DFT results

formula	method	valence-band offset (film minus the substrate) [eV]	conduction-band offset (film minus the substrate) [eV]
R-3m MgAl2Se4(0001) on P63mc CdBr2(0001) [4H polytype]	r2SCAN+rVV10 with HSE06 band edges	2.40	0.47
BaS3(101) with a GeS2(001) overlayer	r2SCAN+rVV10 with HSE06 band edges	-2.04	-1.04